First-principles data

Al3 As1 P2 (space group P3m1) | MS2 | mean electron mass 0.33 m_e